First-principles data

Cr<sub>4</sub>Mo<sub>5</sub> [I4/mmm]; PBEsol; density of states within about 0.4 eV of the Fermi level 0.797 states/eV per atom
SrAg2BiF8 [P-1], neutral Ag vacancy, 36-atom cell; r2SCAN (remark: doubtful: the average over energy may be far from the value at the Fermi level itself, and can even change the other way); density of states within about 0.4 eV of the Fermi level 0.406 states/eV per atom
K3Ni2F7 [I4/mmm], neutral F vacancy (site 2 of 3), 24-atom cell; HSE06 (remark: not the ground state); mean outward shift of the defect site's first shell of neighbours -0.095 Å; largest shift of a host atom 0.130 Å
MnNa<sub>2</sub>H<sub>6</sub> [Fm-3m]; r2SCAN; energy of formation -0.17 eV/atom
Ti5Cu [Cmmm], (100) surface, 8.0 Å film; optB88-vdW; work function 4.01 eV
palladium monotelluride [R3m]; r2SCAN; density of states within about 0.4 eV of the Fermi level 0.451 states/eV per atom
GaBa (100) [I4/mmm], 3.7 Å slab; r2SCAN+D4+SOC; density of states within about 0.2 eV of the Fermi level 1.205 states/eV per atom
Zr3O [R-3c], Se substituting for O, 1 in 8; rSCAN; density of states within about 0.4 eV of the Fermi level 0.594 states/eV per atom
Co<sub>4</sub>FeGe, (100)-oriented film, film thickness ~15 Å, plane indexed on the ordered lattice, Ni replacing the outermost Co atoms; r2SCAN; work function 4.38 eV
V<sub>3</sub>TaO<sub>10</sub> [P-4m2]; HSE06+D3(BJ); calculated widest gap near the Fermi level 2.813 eV; calculated gap between filled and empty levels 2.813 eV
Fe<sub>3</sub>VZr<sub>2</sub> [R-3m], Mo at the Zr position, site fraction 1/8; r2SCAN+rVV10 (remark: doubtful); density of states within about 0.4 eV of the Fermi level 0.763 states/eV per atom; spin polarisation near the Fermi level 16.83 %; net spin moment of the cell 17.66 μB; largest spin moment on one atom 2.435 μB
ZnPtSr [P4/nmm]; rev-vdW-DF2; density of states within about 0.2 eV of the Fermi level 0.337 states/eV per atom
GaCu<sub>2</sub>Zr (10-10) [P6<sub>3</sub>/mmc], 3.6 Å slab; HSE06; calculated band gap 0.00 eV
stannite SnHgCu<sub>2</sub>Se<sub>4</sub> [I-42m], Hf at the Cu position, site fraction 1/8; PET-OMat-S (machine-learned potential); substitution energy -0.64 eV
Nb<sub>10</sub>Ge<sub>7</sub> [P-31m], neutral Nb vacancy (site 1 of 3), 34-atom cell, Nb-rich growth conditions; PET-MAD-S 1.6 (machine-learned potential); defect formation energy 1.80 eV
scheelite-type scandium vanadate [I4<sub>1</sub>/a], Al at the vanadium position, site fraction 1/8; r2SCAN+rVV10; net spin moment of the cell 2 μB; largest spin moment on one atom 0.325 μB